Calculated properties

beta-Cu2P2O7 in C2/m | r²SCAN | net magnetization: 0.0 μB per atom
CdSnSCl₂ in Cmcm | r2SCAN+rVV10 | net magnetization: 0.0 μB per atom
La₂AsH₃ in P-3m1 | r²SCAN | net magnetization: 0.0 μB per atom
Rb₃(BF₄)F₂ in P-42₁m | r²SCAN | net magnetization: 0.0 μB per atom
Na2PdF4 in P4/mmm | r2SCAN+rVV10 | net magnetization: 0.0 μB per atom
NiMnSbO₆ in C2/m | r²SCAN | net magnetization: 0.4 μB per atom
Li₅Rh₆B₄ in P4/mmm | r²SCAN | net magnetization: 0.0 μB per atom
Si₂B₁₁O₁₀S₇ in P-3 | r2SCAN+rVV10 | net magnetization: 0.0 μB per atom
Ta5IrB2 in I4/mcm | GGA-PBE | net magnetization: 0.0 μB per atom
K₂AgAs in Cmcm | r2SCAN+rVV10 | net magnetization: 0.0 μB per atom
GeSi2O6 in P43212 | r²SCAN | net magnetization: 0.0 μB per atom
Ca₅Mg₄In in P4/m | r²SCAN | net magnetization: 0.0 μB per atom
Ba₂PtI₂ in Pnma | r2SCAN+rVV10 | net magnetization: 0.0 μB per atom
Tc₃Fe in P6₃/mmc | r²SCAN | net magnetization: 0.4 μB per atom
Na₂Pt in P6/mmm | GGA-PBE | net magnetization: 0.0 μB per atom
arsenic trioxide in Pnn2 | r²SCAN | net magnetization: 0.0 μB per atom